Computed values

- SrCu2Ga (R-3m): RPBE + Boltzmann transport (remark: the same calculation in r2SCAN missed its lab check) electrical resistivity due to phonon scattering at 295 K, current along a 11.7 μΩ cm, c-axis phonon-limited resistivity at 295 K 77.0 μΩ cm, average electrical resistivity over crystal directions at 295 K, phonon scattering only 16.3 μΩ cm
- P4mm BaTiO3(001) ferroelectric capacitor with SrO-terminated SrRuO3(001) top and bottom electrodes in short circuit, 17 cation planes thick, ending in TiO2, cubic perovskite SrRuO3 strained to fit the film, abrupt single-domain model: r²SCAN+rVV10 (remark: not checked against measurements) polarisation along the film normal at mid-thickness as a proportion of its bulk value 62 %
- polar o-HfO2 with 6.25% of the cations replaced by Ce, clamped to the polar phase's (111) plane at -3% biaxial strain, in its own lowest orientation, one quasi-random Hf30Ce2O64 cell: DFT-PBEsol (remark: not checked against measurements) energy above the polar Pca2_1 film -0.8 meV per formula unit
- dissociative attachment (e + CoI → Co + I⁻, gas phase): CCSD(T)//ωB97X-D3(BJ) (remark: not checked against measurements) minimum energy thermochemically required for the reaction at 0 K -0.09 eV
- aqueous conversion of [Ni(OH)3(H2O)3]⁻ (distorted octahedral, triplet) to [Ni(OH)3(H2O)]⁻ (tetrahedral, triplet), balanced by liquid water: LC-ωPBE-D3(BJ)/SMD//B3LYP-D4 with no outer waters (remark: not checked against measurements) Gibbs energy change under standard-state conditions at 25 °C -22.5 kJ mol⁻¹
- methylated a-SiO2 slab modeling SiOCH, bearing 2.8 Si-CH3 groups and 1.4 OH groups per nm², reaction O-H* + SiH3(NSi2H6) → O-SiH2(NSi2H6)* + H2, 1.45 nm² cell: r²SCAN+rVV10 (remark: not checked against measurements; one patch of a glass that a learned potential made; the slab may have a lower form) reaction energy before product desorption, relative to the separated reactants -1.47 eV, reaction energy between isolated reactants and isolated products -1.42 eV, E_des of the gaseous product 0.05 eV
- Si(110) with H termination away from the reaction site, reaction SnCl2(g) → SnCl2* (addition to dangling bonds; the Sn atom bridges the two sites) at two bonded surface atoms (bare Si and bare Si), 1.25 nm² cell: rev-vdW-DF2//r²SCAN+rVV10 (remark: not checked against measurements) reaction energy relative to the separated reactants -0.91 eV
- P in place of one Si atom 2.8 Å below the Si/Ti-terminated C54-TiSi2(131) surface, axes a < b < c: RPBE on rescaled rev-vdW-DF2 geometries (remark: the same calculation in rev-vdW-DF2 missed its lab check on pure metals) formation energy of substitutional P at the Si site relative to PH3(g) − 3/2 H2(g) and Si(s) -0.24 eV, seg. energy (ref. like site at depth 4.6 Å, negative favors this site) 0.01 eV
- amorphous InGaZnO4 quenched at 270 K/ps, O atom (bonded to 2 In and 2 Zn; 3.44 Å from the defect) at an O vacancy (charge 0; the missing O was bonded to 1 In, 1 Ga and 2 Zn; nearest metals Zn at 1.7 Å, Zn at 1.7 Å, Ga at 1.7 Å, In at 2.4 Å and In at 3.4 Å): LAK on r²SCAN geometries (remark: such values missed their lab check; a learned potential made the glass; includes a lasting rearrangement of the glass) nuclear quadrupole coupling constant C_Q of ¹⁷O 2.18 MHz
- O vacancy near the amorphous HfO2/amorphous In3GaZn2O8 interface, 6.6 Å into the amorphous In3GaZn2O8 from interface 2, at a site bonded to 1 Ga + 1 In + 1 Zn: hybrid DFT (HSE06) (remark: one site in one model; a metastable level; the defect moves or rebonds away from this site; a nearby site is lower; a lower state of another sort isn't counted; this method missed its lab check; includes rebonding) Franck–Condon (vertical) transition level from charge +1 to 0, above E_v of a-In3GaZn2O8 2.78 eV, Franck–Condon (vertical) transition level from charge 0 to +1, above E_v of a-In3GaZn2O8 0.40 eV, configuration-coordinate difference ΔQ between the +1 and 0 charge states 17.5 amu^½ Å
- amorphous In-Ga-Zn-O (In:Ga:Zn = 2:1:2), Zn atom (bonded to 4 O; 2.90 Å from the defect) at interstitial H (charge -1; as a hydroxyl; nearest metals Zn at 2.4 Å, In at 2.5 Å, Zn at 2.7 Å, Zn at 2.7 Å and In at 2.9 Å): DFT (r2SCAN) (remark: not checked against measurements; a learned potential made the glass; metals trap two of the electrons, and in HSE06 such forms are almost never as stable as charge +1; includes a lasting rearrangement of the glass; without the cell's charged background, about 0.2 eV higher per unit of positive charge; with the core hole its sign may differ) ΔE_B(Zn 1s, initial state) with respect to the pristine-film Zn average 0.23 eV, ΔE_B(Zn 1s, initial state) with respect to the same site in the defect-free cell 0.22 eV
- cubic aluminum (Fm-3m), free-standing (111) slab, 0.69 nm thick,, 3 atomic layers, with 7.3 Cl atoms/nm² adsorbed in an ordered layer on the top face, 300 K, current along [1-21]: DFT (r2SCAN) (remark: not checked against measurements; partly reconstructed from the ideal cut; the adsorbed atoms are so close that they probably repel and overlap) Sharvin conductance per unit width 13.2 G₀/nm, Sharvin conductance per unit area 1.48 ×10¹⁵ S/m², Sharvin conductance per unit area relative to the bulk value 1.04, conductivity normalised by its bulk value at the same constant τ 0.898, G_bal/G_bal,clean along the same crystal direction 1.20
- C at the Ru(0001)/Ti(0001) coincidence interface, one solute atom per 1.01 nm², matched at 16:13 surface cells, rotated by 13.9°, Ti strained by 2.2% and 2.2%: RPBE (remark: the same calculation in r2SCAN missed its lab check; an idealized interface, with no sites tried inside the Ti; a lower, rearranged form isn't counted; the conductor would break within itself first) Rice-Wang embrittlement energy per solute atom, signed negative for embrittlers and positive for cohesion enhancers, solute ending up on the Ru fracture surface 0.28 eV
- clean Si0.5Ge0.5(001)-(2×1), coherently strained to the Si lattice constant (−2.0%), reaction P (adatom) + Si (top layer) → P (top layer) + Si (adatom) (an adatom's exchange into the top layer), 2.36 nm² cell: rev-vdW-DF2//r²SCAN+rVV10 (remark: not checked against measurements; one random arrangement of the alloy) reaction energy, E(products) − E(reactants) -0.01 eV, reaction energy to the product at the most stable site found -0.14 eV
- amorphous HfO2 with 6.7 OH/nm², reaction O-H* + Ru(EtCp)2 → O-Ru(EtCp)* + EtCpH (Ru(EtCp)2 = bis(ethylcyclopentadienyl)ruthenium) at a full inhibitor layer of bis(dimethylamino)dimethylsilane (bound by SiMe2(NMe2)2 + H* → SiC4H12N* + C2H7N; 1.7 per nm²), 1.19 nm² cell: r²SCAN+rVV10 (remark: a surface atom is drawn up, over an unknown barrier; an unconfirmed saddle; one patch of a glass that a learned potential made) H–C distance between the reacting atoms in the transition state 1.27 angstrom, Ru–O distance between the reacting atoms in the transition state 2.10 angstrom, O–H distance between the reacting atoms in the transition state 1.35 angstrom, transition-state Ru···C separation, minimum of 5 reacting pairs 2.18 angstrom, TS Ru–C distance (reacting, longest of 5) 2.97 angstrom
- aluminum nitride, As interstitial, charge -1, no free-carrier scattering, averaged over directions: r²SCAN + T-matrix and Boltzmann transport (remark: this method missed its lab check on dopants that give free carriers; the defect's scattering is probably a little low; rough, as it's largely extrapolated to long waves; rough, as an atom is too loosely held to be harmonic) k_L (300 K, defect conc. 1e21 cm⁻³) 15.8 W m-1 K-1
- amorphous Si3N4 with 4.3 NH2 and 4.3 NH per nm², SiH4 adsorbed, 1.16 nm² cell, gas at 10 Pa: transition-state theory on ωB97M-V//r²SCAN+rVV10 (remark: not checked against measurements; one patch of a glass that a learned potential made; the slab has a lower form) log10 of the equilibrium site occupancy (fraction of sites) by the intact molecule at 250 °C, neglecting reactions -7.1
- bixbyite indium sesquioxide (Ia-3), Pd substituting for In, charge +1, on the In site with 6 O at 2.18 Å: DFT (r2SCAN) (remark: such values missed their lab check) initial-state chemical shift of the O 1s binding energy with respect to the defect-free host, averaged over 6 atoms located 2.0 Å from the center of the defect 0.93 eV, initial-state chemical shift of the O 1s binding energy with respect to the defect-free host, averaged over 2 atoms located 4.1 Å from the center of the defect 0.38 eV
- H-transfer step from adsorbed BH2OH to the Ru(0001) surface, BH2OH* → BHOH* + H*: r²SCAN+rVV10//rev-vdW-DF2 (remark: not checked against measurements; a bond is so stretched that an adsorbate may be little more than its pieces) energy change of the surface reaction, each species adsorbed on its own -0.19 eV
- substitutional O at the Ru site 4.2 Å below the Ru/Si-terminated (110) surface of CsCl-type RuSi, O relaxes off the site: rev-vdW-DF2 (remark: this method missed its lab check on pure metals) substitution energy ΔE_sub (O reservoir: H2O gas minus H2, Ru reservoir: solid Ru) 3.48 eV
- pristine Cu(111), ordered monolayer of the thiol C12H23F3S (R-SH → RS* + ½ H2, R = 12,12,12-trifluorododecyl), 3.64 molecules per nm², 1 per cell: optB88-vdW on rev-vdW-DF2 geometries (remark: not checked against measurements; without the metal adatoms that real thiolates bind) average reaction energy per adsorbate (uncoated surface and gas as reference, negative = favourable) -2.51 eV
- Si0.5Ge0.5(100)-(2×1), with one H on each dimer atom, etch step H(g) → H (on its neighbour Si), with the surface's Ge-Si parted (the first reaction of H• near the Ge-Si back bond of (*Si)2(*SiH)GeH), at a site where one Si atom starts bonded to Si at 2.35, Ge at 2.38, Ge at 2.40, Ge at 2.41 Å, 1.22 nm² cell: r²SCAN+rVV10 (remark: not checked against measurements; one random arrangement of the alloy) reaction energy from the separated reactants to the product -1.19 eV
- reaction Mo(C6H6)* → Mo(cyclo[CCHCHCHCHCH])* + H* on Si-terminated hexagonal MoSi2(10-11): harmonic transition-state theory on RPBE//rev-vdW-DF2 log10(k_f/s⁻¹) at 200 °C -7.7, log10(k_f/s⁻¹) at 300 °C -4.1, log10(k_f/s⁻¹) at 400 °C -1.5, lg(k_rev/s⁻¹) at 300 °C, site-normalised, unit coverages -0.1
- Mo at the Se position paired with a vacancy of Se across the layer in a free-standing 2H-MoSe2 monolayer: dielectric-dependent range-separated hybrid r²SCAN (remark: the defect holds the carrier little better than the perfect sheet does; such values missed their lab check) (-/2-) level relative to the valence band maximum 2.63 eV, (-/2-) level's depth below the conduction band minimum -0.20 eV, (-1/-2) charge transition level relative to the vacuum level -3.35 eV